Ba2ZrSnO6 [Fm-3m] / rigid-ion Morse (force field) (remark: doubtful: the cell and its end members may not have kept one structure) / mixing energy relative to BaZrO3 and BaSnO3 in the I4/mcm structure -0.746 meV per atom